{"compound": "rock salt magnesium monoxide", "system": "interstitial hydrogen, charge -1, atom: O with 6 Mg at 1.97 to 2.24 Å, 2.1 Å from the defect", "method": "PBEsol ΔSCF on r²SCAN geometries", "remark": "such values missed their lab check", "core-level O 1s binding-energy shift (relative to the perfect crystal) [eV]": -1.22}
{"compound": "low-cristobalite SiO₂ (101) facet carrying trimethylsilyloxy groups at 2.4/nm² and OH at 2.4/nm²", "system": "O atom (in C2HF3O2; bonded to C, and to Si of the surface) of reacted CF3COOH (turned into C3H4F3O2 (with CH3 from the slab, on Si)), surface concentration Γ = 0.61 nm⁻²", "method": "r²SCAN ΔSCF on r²SCAN+rVV10 geometries", "remark": "not checked against measurements; one of several forms of this termination; other products may be lower", "core-level O 1s binding-energy shift (relative to O bonded to C in gaseous CF3COOH) [eV]": -2.34, "initial-state part of the O 1s shift (relative to O bonded to C in gaseous CF3COOH) [eV]": -1.04, "final-state (screening) part of the O 1s shift (relative to O bonded to C in gaseous CF3COOH) [eV]": -1.30}
{"compound": "amorphous InGaZnO₄ (a-InGaZnO₄)", "system": "O atom (of a hydroxyl; neighbours In at 2.18 Å (which has 5 O), In at 2.23 Å (6 O), In at 2.52 Å (6 O); H at 0.970 Å; 0.97 Å from the defect) at interstitial H (charge +1; as a hydroxyl; nearest metals In at 2.6 Å, In at 2.6 Å, In at 2.8 Å, Ga at 3.3 Å and In at 3.3 Å)", "method": "HSE06 ΔSCF on r²SCAN geometries", "remark": "a learned potential made the glass; without the cell's charged background, about 0.2 eV higher per unit of positive charge", "core-level O 1s binding-energy shift (relative to its element's mean in the defect-free film) [eV]": 1.88}
{"compound": "a-InZnO (In:Zn = 1:1)", "system": "O atom (of a hydroxyl; neighbours In at 2.15 Å (which has 6 O), In at 2.16 Å (5 O), In at 2.64 Å (6 O); H at 0.970 Å; 0.97 Å from the defect) at interstitial H (charge +1; as a hydroxyl; nearest metals In at 2.5 Å, In at 2.6 Å, In at 2.9 Å, In at 3.2 Å and Zn at 3.2 Å)", "method": "LAK ΔSCF on r²SCAN geometries", "remark": "a learned potential made the glass; includes a lasting rearrangement of the glass; without the cell's charged background, about 0.2 eV higher per unit of positive charge", "core-level O 1s binding-energy shift (relative to its element's mean in the defect-free film) [eV]": 2.34}
{"compound": "β-Si₃N₄(0001) (6.0 NH₂/nm², 6.0 NH/nm²)", "system": "O atom (in C10H14IrO4; bonded to C and Ir; one of 4 alike) of the adsorbed product of the step N-H* + Ir(acac)3 → N-Ir(acac)2* + Hacac, surface concentration Γ = 0.67 nm⁻²", "method": "PBEsol ΔSCF on r²SCAN+rVV10 geometries", "remark": "not checked against measurements; the product may have lower forms; less sure, as electrons probably drifted into a level that the hole pulls down", "core-level O 1s binding-energy shift (relative to O bonded to C and Ir in gaseous Ir(acac)3) [eV]": -0.99}
{"compound": "a-InZnO (In:Zn = 1:2)", "system": "O atom (neighbours Zn at 2.00 Å (which has 4 O), In at 2.08 Å (5 O), In at 2.10 Å (6 O), Zn at 2.39 Å (5 O); 2.55 Å from the defect) at an O vacancy holding two H (charge 0; as two H on metals; the missing O was bonded to 2 In and 2 Zn; nearest metals Zn at 1.9 Å, In at 2.1 Å, In at 2.2 Å, Zn at 3.0 Å and Zn at 3.3 Å)", "method": "HSE06 ΔSCF on r²SCAN geometries", "remark": "not checked against measurements; a learned potential made the glass", "core-level O 1s binding-energy shift (relative to its element's mean in the defect-free film) [eV]": -0.41}
{"compound": "a-InZnO (In:Zn = 1:3)", "system": "O atom (of a hydroxyl; neighbours Zn at 2.00 Å (which has 4 O), Zn at 2.17 Å (4 O), In at 2.33 Å (4 O); H at 0.977 Å; 0.98 Å from the defect) at interstitial H (charge -1; as a hydroxyl; nearest metals Zn at 2.4 Å, Zn at 2.5 Å, Zn at 2.6 Å, Zn at 2.6 Å and Zn at 2.7 Å)", "method": "LAK ΔSCF on r²SCAN geometries", "remark": "a learned potential made the glass; it may ionize in a larger cell; metals trap two of the electrons, and in HSE06 such forms are almost never as stable as charge +1; without the cell's charged background, about 0.2 eV higher per unit of positive charge", "core-level O 1s binding-energy shift (relative to its element's mean in the defect-free film) [eV]": 0.95}
{"compound": "amorphous multicomponent oxide with In, Ga and Zn cations in a mole ratio of 1:1:4", "system": "O atom (of a hydroxyl; neighbours Zn at 2.01 Å (which has 4 O), Zn at 2.12 Å (4 O), In at 2.14 Å (5 O); H at 1.011 Å; 1.01 Å from the defect) at interstitial H (charge +1; as a hydroxyl; nearest metals Zn at 2.3 Å, Zn at 2.4 Å, Zn at 2.4 Å, In at 2.5 Å and Zn at 2.6 Å)", "method": "LAK ΔSCF on r²SCAN geometries", "remark": "a learned potential made the glass; includes a lasting rearrangement of the glass; without the cell's charged background, about 0.2 eV higher per unit of positive charge", "core-level O 1s binding-energy shift (relative to its element's mean in the defect-free film) [eV]": 1.57}